First-principles data

DFT (r2SCAN) predicts that CaZrV2O8 [No. 119] has a conduction-band density-of-states effective mass of 0.99 m0, a 300 K effective density of conduction-band states N_C of 2.5e+19 cm⁻³, a CB1–CB2 separation of 0.80 eV, a hole effective mass of 4.5 m0, a density of states effective mass of holes of 6.7 m0 and a VB effective density of states at 300 K of 4.4e+20 cm⁻³.
DFT (r2SCAN) predicts that X1-Lu2SiO5 has an elastic stiffness constant C44 of 83.8 GPa, an elastic stiffness constant C55 of 23.6 GPa, an elastic stiffness constant C66 of 80.2 GPa, an elastic stiffness constant C15 of -9.9 GPa, an elastic stiffness constant C25 of -4.4 GPa and an elastic stiffness constant C35 of -31.5 GPa.
r²SCAN+rVV10 predicts that CuTa2Se6 [C2/m] has a D(E_F) of 0.45 per eV per atom.
DFT (r2SCAN) predicts that Ca3Mg2Au4 [No. 12] has a ρλ product along the least favorable axis of 22.4 ×10⁻¹⁶ Ω m².
DFT (r2SCAN) predicts that ScIr2Si2 [P4/nmm] has a Drude plasma energy ħΩ_p of 3.91 eV, an rms Fermi velocity ⟨v_F²⟩^(1/2) of 4.72 ×10⁵ m/s, a product of resistivity and mean free path of 16.0 ×10⁻¹⁶ Ω m², a plasma frequency along the direction where it is lowest of 2.32 eV, an ω_p,max of 4.50 eV and a figure of merit ρλ along the optimal transport axis of 12.3 ×10⁻¹⁶ Ω m².
DFT (r2SCAN) gives La2Ir3AgSn4 [P-4m2] a real part of the relative permittivity at 633 nm of -1.2 and an imaginary part of the dielectric constant at a wavelength of 633 nm of 13.
DFT (r2SCAN) gives BiSc2TeO8 [No. 65] an incompressibility of 172 GPa.
hybrid DFT (HSE06) predicts that Ac3CoMn2O9 [No. 164] has a computed energy gap of 0.0 eV.